Computed values

r2SCAN+rVV10 predicts that a top Ga atom (originally bonded to 3 F and 2 O) carrying 2 CH3COO (the surface has 2 F fewer) on fluorinated beta-Ga₂O₃(010), 11.6 F/nm² (1.37 nm² cell) (remark: a state may be metastable; the surface is metastable, as it has a lower form) has a Bader charge of the Ga atom of 2.11 e, a total Bader charge of the ligands of -1.23 e, an outward displacement of the Ga atom of 0.19 Å, a length of the Ga atom's shortest bond to the surface of 1.88 Å and a number of the Ga atom's remaining bonds to the surface of 4.
r2SCAN+rVV10 predicts that a top Ga atom (originally bonded to 3 N and 3 F) carrying 1 Cl (the surface has 1 F fewer) on GaN(0001), with three F for every four top Ga atoms (1.40 nm² cell) (remark: the polar slab has an unscreened field) has a Bader charge of the Ga atom of 1.84 e, an outward displacement of the Ga atom of -0.07 Å, a length of the Ga atom's shortest bond to the surface of 1.93 Å and a number of the Ga atom's remaining bonds to the surface of 5.